Calculated properties

r²SCAN run on ErAgTe2 [P-421m], (001) surface, 9.4 Å film (remark: doubtful: the cell isn't fully relaxed) finished: E_surf = 0.49 J/m²
BEEF-vdW run on YTi2Co2(100) [I4/mmm], t_film = 12.3 Å finished: WF = 3.86 eV
r²SCAN-L run on ZrS2 [C2/m], neutral S vacancy (site 2 of 3), 36-atom cell, S-rich (remark: doubtful: it includes the strain energy of another functional's geometry) finished: ΔE_f = 3.33 eV
r²SCAN run on BaTiV2O8 [C2/m] finished: K_0 = 55 GPa
HSE run on Mg3Y3Rh2Zn(10-10) [P-62m], t_film = 6.4 Å finished: calculated VBM–CBM gap = 0.00 eV
GGA-PBEsol run on YScAg4 [Cmmm] finished: θ_D from elastic constants = 264.6 K
MS-PBEl run on MgCoGe [P4/nmm], iridium dopant on a cobalt site (Ir_Co), on 1 of 8 sublattice sites (remark: doubtful: it includes the strain energy of another functional's geometry) finished: substitutional energy = -0.44 eV
optB86b-vdW run on L12 TiCo3 finished: near-Fermi-level density of states (DOS, window half-width ≈ 0.4 eV) = 1.255 states/eV per atom, spin polarization near E_F = -49.55 %, maximum spin magnetic moment on a single atom = 1.019 μB
GGA-PBEsol run on Fe3Ga, (10-10) film, about 13 Å thick finished: WF = 4.76 eV
HSE12 run on TaZn2 [P6_3/mmc], mercury dopant on a zinc site (Hg_Zn) (6-fold site), on 1 of 24 sublattice sites finished: near-Fermi-level density of states (DOS, window half-width ≈ 0.4 eV) = 0.355 states/eV per atom
LDA run on Cr [Pm-3n], Mg substituting for Cr (12-fold site), 6.25% Mg finished: near-Fermi-level density of states (DOS, window half-width ≈ 0.4 eV) = 0.954 states/eV per atom
r²SCAN run on ordered Mg0.25Zn0.75S [P3m1], bromine dopant on a sulfur site (Br_S) (site 7 of 8), on 1 of 24 sublattice sites (remark: doubtful) finished: net magnetic moment of the simulation cell (spin only) = 0.340 μB, maximum spin magnetic moment on a single atom = 0.011 μB
GGA-PBEsol run on Rh4Ni(101) [I4/m], t_film = 9.4 Å finished: WF = 4.70 eV
PET-OMAD-S (machine-learned potential) run on NaSrBi [P-62m] finished: elastic stiffness constant C44 = 22.99 GPa, ν_H = 0.210, polycrystalline longitudinal sound velocity = 3.080 km/s, transverse acoustic velocity v_T in polycrystalline form = 1.866 km/s, θ_D from elastic constants = 192.3 K
SevenNet-0 (machine-learned potential) run on Ca6GeO8 [Fm-3m], neutral missing calcium atom (V_Ca), 30-atom simulation cell, with respect to the elemental phases finished: ΔE_f = 7.95 eV
GGA-PBEsol run on CuIn2AsTe2 [I-4m2] (remark: without LO-TO splitting) finished: top zone-centre optical mode = 207 cm^-1